DFT results

According to HSE06 (partly with r²SCAN force constants) + T-matrix, the point defect Fe(Si) in 3C-silicon carbide (charge -1, 5 unpaired electrons) (remark: not checked against measurements; the defect's scattering is probably a little low; a charged defect's resonance can depend on the cell's size; leaves out scattering by the defect's spin or reorientation) has a lowest resonant phonon-scattering frequency (sharp or broad, from the scattering phase shifts) of 6.5 THz.